r2SCAN with spin–orbit coupling predicts that valence-band holes in TlC₃H₂Se (space group P1̄, #2) has a Seebeck coefficient at 300 K (doping 1e+18 per cm³) of 582 μV/K, a Seebeck coefficient at 300 K (doping 1e+19 per cm³) of 385 μV/K, a Seebeck coefficient at 300 K (doping 1e+20 per cm³) of 198 μV/K and a Seebeck coefficient at 300 K (doping 1e+21 per cm³) of 52 μV/K.

r2SCAN with spin–orbit coupling predicts that electrons in the conduction band of Cu₂SiSe₃ (space group Cmc2₁, #36) (remark: The undoped crystal's own electrons and holes change the coefficient by 10 μV/K or more up to 10¹⁸ per cm³ at 900 K, and the second set's often at heavier doping and lower temperature too. Those values hang on the gap, and on giving electrons and holes the same relaxation time. r2SCAN usually makes a gap too narrow. HSE06 gives these bands a gap of 1.68 eV) has a Seebeck coefficient at 300 K (doping 1e+18 per cm³) of -274 μV/K, a Seebeck coefficient at 300 K (doping 1e+19 per cm³) of -144 μV/K, a Seebeck coefficient at 300 K (doping 1e+20 per cm³) of -115 μV/K and a Seebeck coefficient at 300 K (doping 1e+21 per cm³) of -38 μV/K.

HSE06 with spin–orbit coupling gives electrons in BaHBr (space group P4/nmm) a Seebeck coefficient at 300 K (doping 1e+18 per cm³) of -410 μV/K, a Seebeck coefficient at 300 K (doping 1e+19 per cm³) of -219 μV/K and a Seebeck coefficient at 300 K (doping 1e+20 per cm³) of -71 μV/K.

HSE06 with spin–orbit coupling gives electrons in the conduction band of ZrOSe (space group P2₁3, #198) a Seebeck coefficient at 300 K (doping 1e+18 per cm³) of -631 μV/K, a Seebeck coefficient at 300 K (doping 1e+19 per cm³) of -433 μV/K, a Seebeck coefficient at 300 K (doping 1e+20 per cm³) of -243 μV/K and a Seebeck coefficient at 300 K (doping 1e+21 per cm³) of -93 μV/K.